At the r2SCAN meta-GGA level, B3 Pt4 in C2/m, monoclinic shows a volume of 11.9 Å³/atom.

According to r2SCAN meta-GGA, Cs2 O7 Pb1 Ta2 in Imm2, orthorhombic has a formation energy of -2.57 eV/atom.

At the the learned potential PET-MAD, at its own relaxed structure and not DFT's level, In4 Pt4 Y3 in Pbam, orthorhombic shows a volume in a learned potential, at its own relaxed structure of 21.27 Å³ per atom, a formation energy in a learned potential, at its own relaxed structures of -0.907 eV per atom and an energy above rivals in a learned potential, at its own relaxed structures of 139 meV per atom.

At the r2SCAN meta-GGA level, Co1 Ni1 Si2 U1 in P4/nmm, tetragonal shows a bulk modulus of 156 GPa.

At the r2SCAN+rVV10 level, Pd2 Sr1 Zn2 in I4/mmm, tetragonal shows a bulk modulus of 85 GPa.

According to DFT (PBEsol), Nb3 O6 Sr1 in R32, rhombohedral has a volume of 13.8 Å³/atom.

At the r2SCAN+U level, RbNiFeF7 in Pc shows a formation energy of -2.44 eV/atom.

According to r2SCAN+rVV10, Mn5 P2 Se2 in P$\bar{3}$m1, trigonal has a volume of 17.6 Å³/atom.

At the r2SCAN meta-GGA level, Ag1 Na1 Se1 in P4/nmm, tetragonal shows a density of 4.98 g/cm³, an energy above competing phases of 86 meV/atom and a cohesive energy of 2.83 eV/atom.

At the DFT (PBE) level, CoWN2 in P63/mmc shows a density of 11.59 g/cm³, an energy above competing phases of 151 meV/atom, a cohesive energy of 6.12 eV/atom and a states at Fermi level of 0.08 per eV per atom.

According to r2SCAN+U+rVV10, Br6 Mn1 Ni1 Rb2 in P4/mbm, tetragonal (species: Br) has an energy to give off solid Br of 1.04 eV per Br atom and a mass that the first step gives off as Br of 20.9 %.

According to DFT (PBE), Gd3Mg4Ag2 in P-6 has a shear modulus of 13 GPa and a Young's modulus of 35 GPa.

At the DFT (PBE) level, ilmenite-type CdGeO$_{3}$ shows a magnetic moment of 0.00 μB/atom.

At the r2SCAN+rVV10 level, Ba2AuBi in Fm-3m shows a bulk modulus of 35 GPa.

At the r2SCAN meta-GGA level, PtBe2 in P4/nmm shows a density of 11.30 g/cm³, a cohesive energy of 4.95 eV/atom and a states at Fermi level of 0.195 per eV per atom.

At the PBEsol+DMFT at 600 K with a fixed double counting, paramagnetic level, Cu1 Fe1 La2 O6 in R$\bar{3}$, rhombohedral (double counting: fixed, kelvin: 600) shows a mass enhancement by DMFT of 4.6, an electronic heat capacity coefficient γ by DMFT, per formula unit of 177.9 mJ/(mol K²), a paramagnet's largest lasting local moment along one axis by DMFT of 2.8 μB and a largest instantaneous local moment along one axis by DMFT of 3.05 μB.